DFT results

Formula & Symmetry & System & Method & Result \\
\hline
diiridium phosphide (Ir$_{2}$P) & Fm$\bar{3}$m, cubic & - & isotropic Eliashberg theory in PBEsol & isotropic Migdal–Eliashberg critical temperature 0.0 K \\
LiNbO3-type magnesium titanate & R3c, rhombohedral & temperature: 300 & PBEsol & phonon thermal conductivity κ$_{ph}$ in the best heat-conducting direction at room temperature (Boltzmann transport, PBEsol functional) 11.39 W/m·K; lowest directional κ$_{L}$ at room temperature from the PBEsol phonon Boltzmann transport equation 10.92 W/m·K; κ$_{L}$,max/κ$_{L}$,min at room temperature from the PBEsol phonon BTE 1.04; average κ$_{L}$ at room temperature without isotope scattering (PBEsol, phonon BTE) 11.36 W/m·K; average phonon linewidth-to-frequency ratio at room temperature from the Boltzmann transport equation with PBEsol 1.5 %; κ$_{C}$/(κ$_{P}$ + κ$_{C}$) at room temperature (PBEsol phonon BTE) 5 % \\
HgSbS3 & P-1 & - & r2SCAN+rVV10 & E$_{form}$ -0.20 eV atom⁻¹ \\
BaPtSe6 & R-3 & - & PBE & theoretical density 6.36 g/cm³; ΔE vs. competing phases 48 meV per atom; E$_{coh}$ 3.53 eV atom⁻¹ \\
ThH2Br2 & #186 & - & PBEsol & (∂E$_{g}$/∂T)_V at T ≈ 300 K (fixed cell) -0.906 meV/K; PBEsol high-frequency dielectric constant 5.4; PBEsol static relative permittivity ε$_{r}$ 10.0; average energy of the IR-active phonons calculated with PBEsol 38 meV \\
LaNiGe$_{2}$Si & Imm2, orthorhombic & - & r²SCAN & magnetic moment per atom 0.00 Bohr magnetons per atom \\
Ca$_{2}$MgAl$_{3}$ & P6$_{3}$/mmc, hexagonal & - & r²SCAN & spectral width of the hyperbolic region 0.00 eV; chroma √(a*² + b*²) 1; L* value 82; a* value 1; b* color value (+ yellow, − blue) -1; minimum principal-axis plasma energy ħω_p,min 3.11 eV \\
ZrGeTe$_{3}$Se & P2$_{1}$/m, monoclinic & - & r2SCAN+rVV10 & theoretical density 5.74 g/cm³; ΔE vs. competing phases 32 meV per atom; E$_{coh}$ 4.05 eV atom⁻¹ \\
Li$_{4}$BaAl & P6/mmm, hexagonal & - & r²SCAN & mean atomic volume 25.8 A^3/atom \\
RbNaHfF$_{6}$ & Pna2$_{1}$, orthorhombic & - & r²SCAN & calculated lowest direct bandgap 8.05 eV \\
dilithium hydrogen phosphate (Li$_{2}$HPO$_{4}$) & Pmn2$_{1}$, orthorhombic & - & HSE06 & calculated energy band gap 7.18 eV \\
Na2ZnS2 & Ibam & - & r2SCAN+rVV10 & electron Fröhlich coupling constant α 1.55; large electron polaron binding energy 53.0 meV; Fröhlich hole–LO-phonon coupling constant α 3.60; large hole polaron binding energy 126.2 meV; average LO phonon energy 33 meV; static relative permittivity ε$_{s}$ entering the polaron model 10.0 \\